{"formula": "GaIn₇Se₇Te", "sg": "P3m1, no. 156", "case": "antimony atom occupying a selenium lattice site (site 4 of 7), 1 of 28 replaced", "xc": "r2SCAN+D3(BJ)-ATM", "remark": "doubtful: the moment doesn't fit the electron count, so bands are partly filled on this k-mesh", "net μ_spin per cell [μ_B]": 0.892, "maximum spin magnetic moment on a single atom [μ_B]": 0.121}
{"formula": "GeO₈Si₃", "sg": "Cmmm, no. 65", "case": "nitrogen atom occupying an oxygen lattice site (site 3 of 3), 12.5% N-doped", "xc": "DFT-PBE", "net μ_spin per cell [μ_B]": 1}
{"formula": "Al₃GaN₂P₂", "sg": "Pm, no. 6", "case": "neutral phosphorus vacancy (next to 4 Al), supercell of 32 atoms", "xc": "DFT-PBEsol", "remark": "doubtful", "net μ_spin per cell [μ_B]": 0.333, "maximum spin magnetic moment on a single atom [μ_B]": 0.022}
{"formula": "WMo3Se8", "sg": "P-6m2", "case": "neutral Mo vacancy (site 1 of 2), 36-atom cell", "xc": "DFT (LDA)", "remark": "doubtful: the moment doesn't fit the electron count, so bands are partly filled on this k-mesh", "net μ_spin per cell [μ_B]": 0.675, "maximum spin magnetic moment on a single atom [μ_B]": 0.135}
{"formula": "BrClK₂", "sg": "R3̄m, no. 166", "case": "neutral chlorine vacancy, supercell of 28 atoms", "xc": "RPBE", "net μ_spin per cell [μ_B]": 0.983, "maximum spin magnetic moment on a single atom [μ_B]": 0.134}
{"formula": "HfSe2", "sg": "P-3m1", "case": "N substituting for Se, under -0.5% of biaxial strain in the (0001) plane, 25% N", "xc": "PBE+D3(BJ)", "remark": "doubtful", "net μ_spin per cell [μ_B]": 0.387, "maximum spin magnetic moment on a single atom [μ_B]": 0.141}
{"formula": "InGa₂As₃ (indium gallium arsenide)", "sg": "P3m1, no. 156", "case": "neutral gallium-on-arsenic antisite defect (site 3 of 6), supercell of 36 atoms", "xc": "DFT-r2SCAN", "remark": "doubtful: the moment doesn't fit the electron count, so bands are partly filled on this k-mesh", "net μ_spin per cell [μ_B]": 1.556, "maximum spin magnetic moment on a single atom [μ_B]": 0.199}
{"formula": "GeO₈Si₂Sn", "sg": "Cmm2, no. 35", "case": "neutral silicon vacancy (site 2 of 2), supercell of 24 atoms", "xc": "LAK", "net μ_spin per cell [μ_B]": 4, "maximum spin magnetic moment on a single atom [μ_B]": 0.558}
{"formula": "Al₇AsSb₆", "sg": "R3m, no. 160", "case": "neutral aluminum vacancy (site 2 of 7), supercell of 42 atoms", "xc": "DFT-HSE06", "remark": "doubtful: the moment doesn't fit the electron count, so bands are partly filled on this k-mesh", "net μ_spin per cell [μ_B]": 1.5, "maximum spin magnetic moment on a single atom [μ_B]": 0.305}
{"formula": "WMoO6", "sg": "P4mm", "case": "neutral O vacancy (next to 1 W), 32-atom cell", "xc": "AM05", "remark": "doubtful", "net μ_spin per cell [μ_B]": 0.038}
{"formula": "Al₄As₃P", "sg": "P4̄3m, no. 215", "case": "nickel atom occupying an aluminum lattice site, 1 of 16 replaced", "xc": "DFT (LDA)", "remark": "doubtful: the moment doesn't fit the electron count, so bands are partly filled on this k-mesh", "net μ_spin per cell [μ_B]": 1.892, "maximum spin magnetic moment on a single atom [μ_B]": 0.916}
{"formula": "O₄SiTi", "sg": "P6̄m2, no. 187", "case": "aluminum atom occupying a silicon lattice site, 1 of 6 replaced", "xc": "DFT-PBE", "remark": "doubtful: the moment doesn't fit the electron count, so bands are partly filled on this k-mesh", "net μ_spin per cell [μ_B]": 0.781, "maximum spin magnetic moment on a single atom [μ_B]": 0.089}
{"formula": "TaNbN₂ (tantalum niobium nitride)", "sg": "Imm2, no. 44", "case": "hafnium atom occupying a tantalum lattice site, 1 of 9 replaced", "xc": "SCAN", "remark": "doubtful", "net μ_spin per cell [μ_B]": 0.406, "maximum spin magnetic moment on a single atom [μ_B]": 0.030}
{"formula": "Mo₂Se₃Te", "sg": "P3m1, no. 156", "case": "neutral molybdenum vacancy (next to 3 Se and 3 Te), supercell of 24 atoms", "xc": "vdW-DF-cx", "remark": "doubtful: the moment doesn't fit the electron count, so bands are partly filled on this k-mesh", "net μ_spin per cell [μ_B]": 0.750, "maximum spin magnetic moment on a single atom [μ_B]": 0.104}
{"formula": "Na₃LiI₄ (sodium lithium iodide)", "sg": "P4̄3m, no. 215", "case": "cadmium atom occupying a lithium lattice site, 1 of 4 replaced", "xc": "PBE+D4", "net μ_spin per cell [μ_B]": 0.996, "maximum spin magnetic moment on a single atom [μ_B]": 0.276}
{"formula": "HfZr₃O₈ (hafnium zirconium oxide)", "sg": "Pmm2, no. 25", "case": "niobium atom occupying a zirconium lattice site (site 2 of 2), 1 of 6 replaced", "xc": "SCAN", "net μ_spin per cell [μ_B]": 1, "maximum spin magnetic moment on a single atom [μ_B]": 0.766}
{"formula": "YSc₂InN₄ (yttrium scandium indium nitride)", "sg": "P2/m, no. 10", "case": "neutral yttrium vacancy, supercell of 32 atoms", "xc": "DFT-PBEsol", "remark": "doubtful: the moment doesn't fit the electron count, so bands are partly filled on this k-mesh", "net μ_spin per cell [μ_B]": 0.659, "maximum spin magnetic moment on a single atom [μ_B]": 0.083}
{"formula": "Cl₈Li₆V Suzuki phase", "case": "neutral chlorine vacancy (6-fold site), supercell of 30 atoms", "xc": "DFT-PBE", "remark": "doubtful: the moment doesn't fit the electron count, so bands are partly filled on this k-mesh", "net μ_spin per cell [μ_B]": 6.111, "maximum spin magnetic moment on a single atom [μ_B]": 3.123}
{"formula": "MnO (manganese oxide)", "sg": "R3̄m, no. 166", "case": "nitrogen atom occupying an oxygen lattice site, 1 of 14 replaced", "xc": "PW91", "remark": "doubtful", "net μ_spin per cell [μ_B]": 0.018, "maximum spin magnetic moment on a single atom [μ_B]": 4.253}
{"formula": "scheelite-type LuO₄V", "case": "neutral oxygen vacancy, supercell of 24 atoms", "xc": "rSCAN", "net μ_spin per cell [μ_B]": 2, "maximum spin magnetic moment on a single atom [μ_B]": 1.485}
{"formula": "In₃Ga₂As₅ (indium gallium arsenide)", "sg": "Cm, no. 8", "case": "neutral arsenic vacancy (next to 3 Ga and 1 In), supercell of 30 atoms", "xc": "HSEsol", "remark": "doubtful", "net μ_spin per cell [μ_B]": 0.003, "maximum spin magnetic moment on a single atom [μ_B]": 0.001}
{"formula": "rutile GeO₂", "sg": "P4₂/mnm, no. 136", "case": "iron atom occupying a germanium lattice site, 1 of 8 replaced", "xc": "DFT-PBEsol", "net μ_spin per cell [μ_B]": 2, "maximum spin magnetic moment on a single atom [μ_B]": 1.606}
{"formula": "NaLiNb₂O₆ (sodium lithium niobium oxide)", "sg": "R3, no. 146", "case": "magnesium atom occupying a sodium lattice site, 1 of 4 replaced", "xc": "DFT-PBEsol", "remark": "doubtful", "net μ_spin per cell [μ_B]": 0.316, "maximum spin magnetic moment on a single atom [μ_B]": 0.066}
{"formula": "As₃B₂Ga", "sg": "P3m1, no. 156", "case": "silicon atom occupying a boron lattice site (site 1 of 2), 1 of 8 replaced", "xc": "DFT (LDA)", "remark": "doubtful", "net μ_spin per cell [μ_B]": 0.212, "maximum spin magnetic moment on a single atom [μ_B]": 0.011}
{"formula": "Ge₄Si₅Sn₃", "sg": "P3m1, no. 156", "case": "neutral silicon vacancy (site 4 of 5), supercell of 36 atoms", "xc": "DFT-PBEsol", "remark": "doubtful", "net μ_spin per cell [μ_B]": 0.094}
{"formula": "HfZrSi2O8", "sg": "I-4m2", "case": "neutral Li interstitial, 36-atom cell", "xc": "WC", "remark": "doubtful", "net μ_spin per cell [μ_B]": 0.110, "maximum spin magnetic moment on a single atom [μ_B]": 0.295}
{"formula": "BaTiO₃ (barium titanium oxide)", "sg": "Amm2, no. 38", "case": "neutral barium vacancy, supercell of 30 atoms", "xc": "DFT-PBEsol", "remark": "doubtful: the moment doesn't fit the electron count, so bands are partly filled on this k-mesh", "net μ_spin per cell [μ_B]": 1.331, "maximum spin magnetic moment on a single atom [μ_B]": 0.120}
{"formula": "alpha-cristobalite O₂Si", "sg": "P4₁2₁2, no. 92", "case": "neutral silicon vacancy, supercell of 24 atoms", "xc": "DFT-PBE", "net μ_spin per cell [μ_B]": 3.999, "maximum spin magnetic moment on a single atom [μ_B]": 0.768}
{"formula": "CoNiCu₂ intermetallic", "sg": "Cm, no. 8", "case": "iridium atom occupying a cobalt lattice site (next to 2 Co, 5 Cu and 5 Ni), 1 of 6 replaced", "xc": "DFT (LDA)", "remark": "doubtful", "net μ_spin per cell [μ_B]": 11.05}
{"formula": "CaWO₄ (calcium tungsten oxide)", "sg": "I4₁/a, no. 88", "case": "neutral hydrogen at an interstitial site, supercell of 24 atoms", "xc": "AM05", "net μ_spin per cell [μ_B]": 1, "maximum spin magnetic moment on a single atom [μ_B]": 0.753}
{"formula": "S₇SeSn₄", "sg": "Pm, no. 6", "case": "phosphorus atom occupying a sulfur lattice site (site 5 of 5), 7.14% P-doped", "xc": "PBE0", "remark": "doubtful", "net μ_spin per cell [μ_B]": 0.498, "maximum spin magnetic moment on a single atom [μ_B]": 0.148}
{"formula": "γ-N₄Si₃", "case": "indium atom occupying a silicon lattice site (6-fold site), 1 of 12 replaced", "xc": "DFT-r2SCAN", "remark": "doubtful: the moment doesn't fit the electron count, so bands are partly filled on this k-mesh", "net μ_spin per cell [μ_B]": 0.555, "maximum spin magnetic moment on a single atom [μ_B]": 0.071}